* the gas-phase reaction cyclo[CH(SiI3)CHCHCHCH] → Cp + SiI3: rev-vdW-DF2//PBE0-D3(BJ) (remark: not checked against measurements) reaction enthalpy at 298 K 251.5 kJ mol⁻¹